{"compound": "WReS4", "space_group": "No. 8", "system": "sheet, 2 layers thick", "method": "LDA", "work function [eV]": 4.52}
{"compound": "Ru2PSb(010) slab", "space_group": "No. 31", "system": "d_slab = 12.9 Å", "method": "PBE", "work function [eV]": 4.35}
{"compound": "RuNi2Si6", "space_group": "Immm", "system": "(110) surface, 12.7 Å film", "method": "RPBE", "work function [eV]": 4.80}
{"compound": "Ti3Te4", "space_group": "C2/m", "system": "(001) surface, 6.2 Å film", "method": "PBE", "work function [eV]": 4.74}
{"compound": "ThCr2Si2-type SrCo2P2(101) slab", "system": "d_slab = 7.1 Å", "method": "PBEsol", "work function [eV]": 4.22}
{"compound": "ZrSSe", "system": "neutral Se vacancy (site 2 of 3) in a sheet, 24-atom cell", "method": "PW91", "remark": "doubtful", "work function [eV]": 4.98}
{"compound": "MoPt2-type VNi2(110) slab", "system": "d_slab = 10.2 Å", "method": "PBE", "work function [eV]": 4.48}
{"compound": "Pt2GeSi(010) slab", "space_group": "No. 26", "system": "d_slab = 18.2 Å", "method": "r2SCAN", "work function [eV]": 4.67}